First-principles data

PBE run on TaW2MoN4(11-20) surface (P3m1), 7.2 Å thick film finished: surface formation energy = 2.40 J/m^2